DFT results

Al(N(CH3)2)3 adsorbed on Al-terminated RuAl(100) precovered with 1.9 (EtCp) per nm², supercell area of 1.61 nm² / rev-vdW-DF2 (remark: the layer has a lower arrangement that the search missed; the search may have missed a lower arrangement of the layer; a rough estimate, and no saddle) / molecular penetration barrier of the covering layer, gas-phase reference: 0.28 eV
Zn(C2H5)2 adsorbed on Ir(111) precovered with 3.1 acac per nm², 1.61 nm² cell, acac: acetylacetonate / rev-vdW-DF2 (remark: the layer has a lower arrangement that the search missed; the search may have missed a lower arrangement of the layer; a rough estimate, and no saddle) / molecular penetration barrier of the covering layer, gas-phase reference: 0.43 eV
SiH2Cl2 adsorbed on Si-terminated NbSi2(10-12) precovered with 3.9 N(CH3)2 per nm², 1.53 nm² cell / rev-vdW-DF2 (remark: a rough estimate, and no saddle; the path's top lies elsewhere) / molecular penetration barrier of the covering layer, gas-phase reference: 0.24 eV